First-principles data

Task: estimate the r2SCAN result for WIn2Ba3O9 (space group #71).
Answer: nearest neighbours (W–O) 1.91 Å, nearest neighbours (In–O) 2.02 Å and nearest neighbours (Ba–O) 2.82 Å

Q: What does r²SCAN+U+rVV10 give for NiCa2O3Br (space group #129)?
A: The nearest neighbours (Ni–O) is 1.88 Å, the nearest neighbours (Ca–O) is 2.23 Å and the nearest neighbours (Ca–Br) is 2.99 Å.

Task: estimate the r2SCAN result for CuPd8Mo2 (space group #12).
Answer: nearest neighbours (Mo–Mo) 2.65 Å, nearest neighbours (Mo–Pd) 2.69 Å, nearest neighbours (Pd–Cu) 2.72 Å and nearest neighbours (Pd–Pd) 2.72 Å

Task: estimate the r2SCAN result for Cu5Rb3O4 (space group #14).
Answer: nearest neighbours (Cu–O) 1.80 Å and nearest neighbours (Rb–O) 2.77 Å